{"compound": "RhH(CO)4/(CH3)3CNH2 thermal ALD process for Rh on Rh(111)", "system": "doses: 10 Pa for 2 s then 100 Pa for 10 s, with 5 s purges", "method": "a mean-field microkinetic model on RPBE//rev-vdW-DF2 (worse than guessing on published processes)", "remark": "this model missed its lab check; the model has no sink for the precursor's carbon, so any that stays limits growth; unlimited, CVD-like growth from an endless supply of gas, with solid C favoured", "net Rh gain per ALD cycle at a substrate temperature of 100 °C [atoms/nm²]": 3200, "net Rh gain per ALD cycle at a substrate temperature of 200 °C [atoms/nm²]": 160000, "net Rh gain per ALD cycle at a substrate temperature of 300 °C [atoms/nm²]": 150000, "net Rh gain per ALD cycle at a substrate temperature of 400 °C [atoms/nm²]": 140000}